Calculated properties

Formula, Space group, Method, Average interband ε₂ between 800 and 2500 nm
YAu5, Cm, r2SCAN, 39
rhombohedral ScYTe₂, R3̄m, r²SCAN+rVV10, 5.7
orthorhombic Zn₂Rh₃Ti, Cmmm, r2SCAN, 34
tetragonal RhCo₄Sc₅, P4/mmm, r2SCAN, 33